First-principles data

La₂GaN₂ in P2₁/m was studied in r²SCAN, where its magnetic moment equals 0.00 μ_B/atom.
Within r²SCAN, Pd₆InBi₁₁ in Pmm2 is found to have a magnetic moment of 0.00 μ_B/atom.
Cu₂AlBSe₄ in I-4 was studied in HSE06, where its magnetic moment equals 0.00 μ_B/atom.
YMgGaO₄ in Pnma was studied in r²SCAN, where its magnetic moment equals 0.00 μ_B/atom.
Within r2SCAN+rVV10, LiCa3AlAs2Se2 in P21/c is found to have a magnetic moment of 0.00 μ_B/atom.
Within r²SCAN, ordered Rb₀.₅K₀.₅TaO₃ in Fm-3m is found to have a magnetic moment of 0.00 μ_B/atom.
Within r²SCAN, LiGeO2F in Pm is found to have a magnetic moment of 0.00 μ_B/atom.
ScHf₂NbGe₈ in Imm2 was studied in r²SCAN, where its magnetic moment equals 0.00 μ_B/atom.
Within r2SCAN+rVV10, KYTe₂ in R-3m is found to have a magnetic moment of 0.00 μ_B/atom.
Sr₇Ga₂Te₈ in R-3m was studied in r²SCAN, where its magnetic moment equals 0.00 μ_B/atom.
Within r²SCAN, OsSi₂P₄ in Pc is found to have a magnetic moment of 0.00 μ_B/atom.
WSi₂N₄ in R-3m was studied in r²SCAN, where its magnetic moment equals 0.00 μ_B/atom.
Within r²SCAN, CuAlGe₂P₄ in Pc is found to have a magnetic moment of 0.00 μ_B/atom.
Re₁₀OsC₃N₂ in P-6m2 was studied in r²SCAN, where its magnetic moment equals 0.00 μ_B/atom.
Within r2SCAN+rVV10, PbLu2S4 in Fd-3m is found to have a magnetic moment of 0.00 μ_B/atom.
Mg₂Be₆PoTe₇ in P-4m2 was studied in r2SCAN+rVV10, where its magnetic moment equals 0.00 μ_B/atom.
Within r²SCAN, LiNi₂Si in Fm-3m is found to have a magnetic moment of 0.00 μ_B/atom.
Ag4Au4In in C2/m was studied in r²SCAN, where its magnetic moment equals 0.00 μ_B/atom.
TiW3 in Immm was studied in r²SCAN, where its magnetic moment equals 0.00 μ_B/atom.
Within r²SCAN, yttrium oxycarbonate (Y₂O₂(CO₃)) in C2/c is found to have a magnetic moment of 0.00 μ_B/atom.
ordered Mg₀.₂₅Cd₀.₂₅Zn₀.₅Se in I-42m was studied in HSEsol, where its magnetic moment equals 0.00 μ_B/atom.
ZrCoH₂ in Cmcm was studied in r²SCAN, where its magnetic moment equals 0.00 μ_B/atom.
Ni5Pt3O12 in R-3 was studied in r²SCAN, where its magnetic moment equals 0.00 μ_B/atom.
Zn₃MoN₄ in Pbca was studied in r²SCAN, where its magnetic moment equals 0.00 μ_B/atom.
MnP₂O₇ in Cmcm was studied in r2SCAN+U, where its magnetic moment equals 0.00 μ_B/atom.
Within r2SCAN+rVV10, K₃CaY₃Sc₆Ni₆Bi₈Se₃ in P3m1 (remark: the magnetic order is undecided) is found to have a magnetic moment of 0.02 μ_B/atom.
Within r2SCAN+rVV10, (CS₂)(S₁₂) in R-3m is found to have a magnetic moment of 0.00 μ_B/atom.
Within r2SCANh, Cu₁₂Zn₆SnSi₅Te₁₂S₁₂ in C2 is found to have a magnetic moment of 0.00 μ_B/atom.
Within r2SCAN+rVV10, ordered Na₀.₅Li₀.₅Mg₂GaTe₄ in P-42m is found to have a magnetic moment of 0.00 μ_B/atom.
Bi₅HfO₇(NO₃)₄F in P1 was studied in optB86b-vdW, where its magnetic moment equals 0.00 μ_B/atom.
Within r²SCAN, GdY6ScSi8O28 in P1 (remark: the magnetic order is undecided) is found to have a magnetic moment of 0.16 μ_B/atom.
GdMg₃Mo₆O₁₅N in P3m1 was studied in r2SCAN+U (remark: the magnetic order is undecided), where its magnetic moment equals 0.00 μ_B/atom.